DFT results

## Mn-Co-Ru-Al compound MnCoRuAl in F-43m
r2SCAN meta-GGA results
Fermi-level DOS projected onto Mn 3d orbitals (per eV per Mn atom): 0.40
Fermi-level DOS projected onto Co 3d orbitals (per eV per Co atom): 0.47
Fermi-level DOS projected onto Ru 4d orbitals (per eV per Ru atom): 0.50
Fermi-level DOS projected onto Al 3p orbitals (per eV per Al atom): 0.14

## niobium tungsten sulfide NbWS4 in Pm
r2SCAN+rVV10 results
ε′(633 nm): 11
imaginary part of the dielectric function at 633 nm: 0.58

## Y-In-Al compound Y3InAl in Cmcm
r2SCAN meta-GGA results
shortest Y–Al bond length: 3.20 Å
shortest Y–In bond length: 3.21 Å

## Li-Pb compound Li7Pb2 in P-3m1
r2SCAN meta-GGA results
electric field gradient V_zz at Pb: -5.56 ×10²¹ V/m²
η of the EFG at Pb: 0.00